## o-HfO2 in Pca21, No. 29, substitutional tungsten on the hafnium site, overall spin moment 2 μB when the defect charge is 0, 3 μB when it is -1
r2SCAN results
remark: such energies were too low in their lab check
vertical optical transition energy for electron ionization at q = -1: 2.23 eV
vertical transition energy for radiative hole capture, initial charge state -1: 2.71 eV

## HfO4Zr in Pc, No. 7, substitutional lanthanum on the hafnium site, overall spin moment 1 μB when the defect charge is 0, 0 μB when it is -1
HISS results
remark: the same atoms are lower as another defect; the host also self-traps holes; such values missed their lab check
vertical optical ionization energy, hole to the valence band, initial charge state 0: 2.65 eV

## hexagonal GaN, substitutional fluorine on the nitrogen site complexed with substitutional beryllium on the gallium site, overall spin moment 1 μB when the defect charge is 0, 0 μB when it is -1
HSE06 results
remark: one charge is never the lowest (negative U); such energies were too low in their lab check
vertical optical transition energy for electron ionization at q = -1: 1.65 eV
vertical transition energy for radiative hole capture, initial charge state -1: 1.56 eV

## β-Ga2O3, missing oxygen atom complexed with substitutional beryllium on the gallium site, mean bond lengths 1.84 Å to the 4 O neighbours of the Ga site and 1.91 Å to the 3 Ga neighbours of the O site, net magnetization 1 μB at charge 0 and 0 μB at charge -1, metastable configuration of charge -1
HISS results
remark: one charge is never the lowest (negative U); such values missed their lab check
vertical optical transition energy for electron ionization at q = -1: 3.10 eV

## A-La2O3, substitutional antimony on the lanthanum site, overall spin moment 0 μB when the defect charge is 0, 1 μB when it is -1
DD-r2SCAN results
remark: one charge is never the lowest (negative U); such values missed their lab check
vertical optical transition energy for electron ionization at q = -1: 3.10 eV

## cubic O3Y2 in Ia-3, No. 206, substitutional nickel on the yttrium site, Y sublattice position coordinated by 6 O atoms, mean separation 2.28 Å, total spin magnetization 1 μB (charge state +2), 0 μB (charge state +1), metastable state of the +2 defect
HISS results
remark: the same atoms are lower as another defect; the host also self-traps holes; such values missed their lab check
vertical optical ionization energy, hole to the valence band, initial charge state +2: 1.97 eV

## bixbyite In2O3 in Ia-3, F on O's site next to a vacancy of In, on the In site with 6 O neighbours at a mean 2.19 Å, net spin 1 μB at charge -1 and 0 μB at charge -2
r2SCAN results
remark: one charge is never the lowest (negative U); such energies were too low in their lab check
vertical optical transition energy for electron ionization at q = -2: 1.16 eV

## diamond cubic Si, silicon self-interstitial, overall spin moment 0 μB when the defect charge is 0, 1 μB when it is -1
HSE06 results
remark: such energies were too low in their lab check
vertical optical transition energy for electron ionization at q = -1: 0.09 eV
vertical transition energy for radiative hole capture, initial charge state -1: 1.05 eV

## α-Al2O3 in R-3c, No. 167, substitutional bismuth on the aluminum site, overall spin moment 1 μB when the defect charge is -1, 0 μB when it is -2
HSE06 results
remark: such energies were too low in their lab check
vertical optical transition energy for electron ionization at q = -2: 2.45 eV
vertical transition energy for radiative hole capture, initial charge state -2: 5.67 eV

## anatase (O2Ti), missing titanium atom, spin state with total moment 1 μB for defect charge -1 and 0 μB for defect charge -2, metastable form of the defect at charge -2
HSE06 results
remark: one charge is never the lowest (negative U); such energies were too low in their lab check
vertical optical transition energy for electron ionization at q = -2: 2.89 eV